First-principles data

Calculations on Sr2MnNbO6 [I4/mmm] with r2SCAN yield a net magnetization of 0.00 μB/atom.